PBEsol run on otherwise hydrogen-covered silicon (110) face, band of the bend of H bonded to Ge and Si (the higher in wavenumber of 2 such; one mode per cell) at the reacting site after the step GeH3* → GeH* + H2(g) (at two bonded surface atoms (Si-GeH3 and Si-H)), A_cell = 1.3 nm² (remark: not checked against measurements; the product may have lower forms) finished: infrared intensity I⊥ (per cell, field perpendicular to the surface plane) = 2.1 km/mol
r²SCAN+rVV10 run on amorphous SiO2 with 4.1 OH per nm², band of the C-H stretch of CH bonded to two C and Hf (5 modes per cell) at the reacting site after the step O-H* + O-Hf(C5H5)(NMe2)2* → (O)2Hf(C5H5)(NMe2)* + HNMe2 (earlier: HfCp(NMe2)3 binds at O-H and loses NMe2 as HNMe2), 1.5 nm² cell (remark: not checked against measurements; one small patch, and a learned potential made the glass; the product may have lower forms) finished: infrared intensity I⊥ (per cell, field perpendicular to the surface plane) = 4.0 km/mol